crystal, system, theory, remark, C_Q (e²qQ/h) of ¹¹⁵In [MHz]
amorphous-phase InGaZnO₄, "In atom (bonded to 5 O; to 6 O without the defect; 2.35 Å from the defect) at an O vacancy (charge 0; the missing O was bonded to 2 In, 1 Ga and 1 Zn; nearest metals In at 2.1 Å, Zn at 2.2 Å, In at 2.3 Å, Ga at 2.4 Å and Zn at 3.3 Å)", LAK on r2SCAN geometries, "such values missed their lab check, which had only other elements; a learned potential made the glass", 184